Computed values

Crystal & Symmetry & Functional & Voigt–Reuss–Hill shear modulus [GPa] & Hill-averaged Young's modulus [GPa] & Stiffness matrix element C11 [GPa] & Stiffness matrix element C12 [GPa] & Stiffness matrix element C13 [GPa] & Stiffness matrix element C33 [GPa] \\
\hline
Fe1 Mn1 Ni1 Pd1 & #156 & MACE-MPA-0 (machine-learned potential) & 53.40 & 138.8 & 169.0 & 87.61 & 61.51 & 296.8 \\